compound  system  theory  remark  log10(k1/s⁻¹), forward step, T = 200 °C  log10(k1/s⁻¹), forward step, T = 300 °C  log10(k1/s⁻¹), forward step, T = 400 °C  log10 of the reverse rate constant in s⁻¹ at 300 °C, per site at unit coverages  log10 γ at 300 °C, γ = reaction probability per gas-surface collision
reaction Al(hfac)(CH3)2* → Al(hfac)(CH3)* + CH3* on Rh(100)  hfac: hexafluoroacetylacetonate  harmonic transition-state theory on rev-vdW-DF2  this method missed its lab check on barriers  12.6  12.7  12.8  5.6  0.0